bare Cu(111) versus amorphous SiO2 with 4.1 OH per nm², initial uptake of HfCl4 after the inhibitor 1-hexyne (100 Pa; a full layer wherever it stays), precursor at 10 Pa by transition-state theory on optB88-vdW//r2SCAN+rVV10 (no better than guessing on published processes) (remark: r2SCAN+rVV10 missed its lab check on sticking probabilities; first steps on ideal surfaces, not a film's selectivity; one patch of a glass that a learned potential made; the limits are for a further step that takes 1 s or no time; the slab has a lower form; this approach missed its lab check on selectivity; uptake on Cu(111) may be too low) => lower bound on the orders of magnitude by which uptake is faster on Cu(111) than on SiO₂ at 150 °C -8.1, upper bound on log10 of the uptake-rate ratio, Cu(111) to SiO₂, at 150 °C 0.0